[DFT (r2SCAN)] Ba3Rh3Sn [Cmcm]: zz component of the Sn electric-field-gradient tensor in its principal axis system = 14.3 ×10²¹ V/m², (V_xx − V_yy)/V_zz at the Sn site = 0.33
[DFT (r2SCAN)] YScRu₂ [Fm-3m, cubic]: interband part of Im ε(ω) at a photon energy of 0.5 eV = 100, interband part of Im ε(ω) at a photon energy of 0.75 eV = 31, interband part of Im ε(ω) at a photon energy of 1 eV = 11, interband part of Im ε(ω) at a photon energy of 1.25 eV = 8.0, interband part of Im ε(ω) at a photon energy of 1.5 eV = 6.8, interband part of Im ε(ω) at a photon energy of 2 eV = 11
[DFT (r2SCAN)] CdCoIO6 [P312]: calculated bandgap = 1.60 eV
[DFT (r2SCAN)] TiWAs₄ [Cm, monoclinic]: zz component of the Ti electric-field-gradient tensor in its principal axis system = -2.45 ×10²¹ V/m², (V_xx − V_yy)/V_zz at the Ti site = 0.07, Ti NQCC (absolute value) = 14.6 MHz, highest pure quadrupole resonance frequency of titanium = 3.14 MHz, zz component of the W electric-field-gradient tensor in its principal axis system = -17.0 ×10²¹ V/m², (V_xx − V_yy)/V_zz at the W site = 0.75
[DFT (r2SCAN)] Sc2Pd2Ga [C2/c]: zz component of the Sc electric-field-gradient tensor in its principal axis system = -1.68 ×10²¹ V/m², (V_xx − V_yy)/V_zz at the Sc site = 0.92, Sc NQCC (absolute value) = 8.96 MHz, highest pure quadrupole resonance frequency of scandium = 1.75 MHz, zz component of the Pd electric-field-gradient tensor in its principal axis system = 11.8 ×10²¹ V/m², (V_xx − V_yy)/V_zz at the Pd site = 0.72
[DFT (r2SCAN)] Ti₂RhSn [P4/mmm, tetragonal], Sn-119 Moessbauer spectrometry: isomer shift (IS) at the Sn site relative to CaSnO₃ or SnO₂ = 1.48 mm/s, electric quadrupole splitting at the tin nucleus = 0.67 mm/s, zz component of the Sn electric-field-gradient tensor in its principal axis system = -8.07 ×10²¹ V/m², (V_xx − V_yy)/V_zz at the Sn site = 0.00
[DFT (r2SCAN)] Ag₇Sb₉O₂₅ [R3m, rhombohedral]: average Bader volume of Ag = 20.4 Å³, average Bader volume of Sb = 9.5 Å³, average Bader volume of O = 12.5 Å³
[DFT (r2SCAN)] Sr₃Pd₃Zn [Cmcm, orthorhombic]: partial DOS of Sr 4d states at E_F per eV and Sr atom = 0.45, partial DOS of Pd 4d states at E_F per eV and Pd atom = 0.14, partial DOS of Zn 3d states at E_F per eV and Zn atom = 0.008
[r²SCAN+rVV10] C11H9CeN2O7 [P-1]: in-plane electron effective mass = 7.0 mₑ, conduction-band density-of-states effective mass = 5.9 mₑ, effective density of states in the conduction band at 300 K = 3.6e+20 per cm³, energy separation to the next conduction band of the same spin = 0.00 eV, spin splitting between the conduction band edges = 0.12 eV, density-of-states mass m_d* for holes = 20 mₑ
[DFT (r2SCAN)] Cu₃GaCr₈Se₁₆ [R3m, rhombohedral]: average Bader volume of Cu = 15.1 Å³, average Bader volume of Ga = 15.0 Å³, average Bader volume of Cr = 10.6 Å³, average Bader volume of Se = 26.4 Å³
[DFT (r2SCAN)] Ba₂Pd₄Ga₃Sn [P-4m2, tetragonal]: volume-normalised absorption cross-section of a small spherical particle in water over 400–700 nm = 34 μm²/μm³, volume-normalised absorption cross-section of a small spherical particle in water over 700–1350 nm = 4.3 μm²/μm³
[DFT (r2SCAN)] Ti₅Co₆Ga [Immm, orthorhombic]: saturation magnetic polarisation J_s = 0.37 T, spin polarization ratio at the Fermi level = 83 %
[DFT (r2SCAN)] Rb₂BaCr₂O₈ [R-3m, rhombohedral]: zz component of the Rb electric-field-gradient tensor in its principal axis system = -2.29 ×10²¹ V/m², (V_xx − V_yy)/V_zz at the Rb site = 0.00, Rb NQCC (absolute value) = 7.41 MHz, highest pure quadrupole resonance frequency of rubidium = 3.70 MHz, zz component of the Ba electric-field-gradient tensor in its principal axis system = -18.6 ×10²¹ V/m², (V_xx − V_yy)/V_zz at the Ba site = 0.00
[DFT (r2SCAN)] OsAsTe [P2₁/c, monoclinic]: calculated min. direct gap = 1.63 eV, calculated band-gap energy (incl. SOC) = 1.33 eV
[DFT (r2SCAN)] NiPt2Ag [R-3m]: Ni 3d orbital occupancy per atom = 8.7, band center ε_3d − E_F of occupied Ni states = -2.45 eV, Pt 5d orbital occupancy per atom = 9.0, band center ε_5d − E_F of occupied Pt states = -3.45 eV, Ag 4d orbital occupancy per atom = 9.8, band center ε_4d − E_F of occupied Ag states = -4.79 eV
[DFT (r2SCAN)] Li₃Ir₂H₉ [P6₃/mmc, hexagonal]: basal-plane hole effective mass = 3.9 mₑ, c-axis hole effective mass = 3.7 mₑ
[DFT (r2SCAN)] BaGaAsF [P4/nmm, tetragonal]: energy width ΔE of the hyperbolic window = 0.99 eV, average interband dielectric loss factor ε″ over the 800–2500 nm band = 1.0
[DFT (r2SCAN)] La₅MgIn₆ [Immm, orthorhombic]: compression modulus = 49 GPa
[DFT (r2SCAN)] Ti₃Ga₅ [Cmcm, orthorhombic]: average Bader volume of Ti = 11.4 Å³, average Bader volume of Ga = 17.9 Å³
[DFT (r2SCAN)] SnP₃O₉ [P-6c2, hexagonal]: separation of the two highest valence bands in the VBM spin channel = 0.00 eV
[DFT (r2SCAN)] La₅Sn₄ [C2/m, monoclinic]: ρλ along the worst axis = 81.5 ×10⁻¹⁶ Ω m², current spin polarization = 5 %
[DFT (r2SCAN)] Zr₂C [P4₂/mnm, tetragonal]: interband part of Im ε(ω) at a photon energy of 0.5 eV = 29, interband part of Im ε(ω) at a photon energy of 0.75 eV = 23, interband part of Im ε(ω) at a photon energy of 1 eV = 18, interband part of Im ε(ω) at a photon energy of 1.25 eV = 19, interband part of Im ε(ω) at a photon energy of 1.5 eV = 13, interband part of Im ε(ω) at a photon energy of 2 eV = 11
[DFT (r2SCAN)] Sc2NiRhIn4 [Amm2]: reflectivity (450 nm) = 50 %, reflectivity (550 nm) = 49 %, reflectivity (633 nm) = 51 %, reflectivity (650 nm) = 52 %
[DFT (r2SCAN)] HfCo₄Ge₂ [P4₂/mnm, tetragonal]: saturation magnetic polarisation J_s = 0.79 T, spin polarization ratio at the Fermi level = -27 %
[DFT (r2SCAN)] Sc4Os7Ge6 [Im-3m]: second-order elastic constant C11 = 345 GPa, second-order elastic constant C12 = 127 GPa, second-order elastic constant C44 = 80.7 GPa
[DFT (r2SCAN)] Y2NiAg [P21/m]: real permittivity ε′ at 633 nm = -5.7, absorptive part ε_2 of the complex permittivity for 633 nm light = 17
[r²SCAN+rVV10] C10H12N6O4S2 [P-1]: C 2p orbital occupancy per atom = 2.6, occupied C 2p band centre relative to the VBM = -4.87 eV, H 1s orbital occupancy per atom = 0.6, occupied H 1s band centre relative to the VBM = -6.04 eV, O 2p orbital occupancy per atom = 4.7, occupied O 2p band centre relative to the VBM = -3.03 eV
[DFT (r2SCAN)] FrY₃F₁₀ [Fm-3m, cubic]: zz component of the Fr electric-field-gradient tensor in its principal axis system = 0.00 ×10²¹ V/m², zz component of the Y electric-field-gradient tensor in its principal axis system = 1.53 ×10²¹ V/m², (V_xx − V_yy)/V_zz at the Y site = 0.00
[DFT (r2SCAN)] Ba2Pd4Zn3Ga [P-4m2]: ρλ along the worst axis = 36.7 ×10⁻¹⁶ Ω m²
[r²SCAN+U+rVV10] CsAgMnCl₄ [P2₁/m, monoclinic]: b-axis hole mass m_h,b = 0.93 mₑ
[DFT (r2SCAN)] Ni₂PtP [Cmcm, orthorhombic]: ⟨q_Bader⟩(Ni) = 0.24 e, ⟨q_Bader⟩(Pt) = -0.33 e, ⟨q_Bader⟩(P) = -0.15 e
[DFT (r2SCAN)] MnB2 [Immm]: average Bader volume of Mn = 8.2 Å³, average Bader volume of B = 6.9 Å³